DFT results

## CoRu3Ge2Si2 in Pm
DFT (PBEsol) results
magnetization M: 0.07 μ_B/atom

## MgCuO2 in P3m1, #156
r2SCAN+rVV10 results
magnetization M: 0.24 μ_B/atom

## Ti3VO8 in P63mc
DFT (PBE) results
magnetization M: 0.08 μ_B/atom

## ZnCu$_3$NiCo$_3$ in P$\bar{6}$m2, no. 187, under 6 GPa
PW91 results
magnetization M: 0.60 μ_B/atom

## Al2O6TiY in P4/mmm, no. 123, same cell size and shape as LuYAl2O6
DFT (PBEsol) results
magnetization M: 0.10 μ_B/atom

## Fe3CoNi8 in P2/m, +1.5% uniaxial strain along [001]
DFT (r2SCAN) results
magnetization M: 1.40 μ_B/atom

## chromium(III) oxychloride, two-dimensional structure
WC results
magnetization M: 1.00 μ_B/atom

## Au$_4$GdSi$_2$ in P4$_2$/mmc, no. 131
PBE+U results
magnetization M: 1.01 μ_B/atom

## ZrVSe$_4$, two-dimensional structure
DFT (PBEsol) results
magnetization M: 0.19 μ_B/atom

## Ni$_9$Fe$_2$Mn in P$\bar{3}$m1, no. 164
revPBE results
magnetization M: 1.21 μ_B/atom

## manganese in Fmmm, no. 69
DFT (r2SCAN) results
magnetization M: 0.00 μ_B/atom

## PdNi$_3$Mn$_4$ in Im$\bar{3}$m, no. 229, under 4 GPa
DFT-LDA results
magnetization M: 0.00 μ_B/atom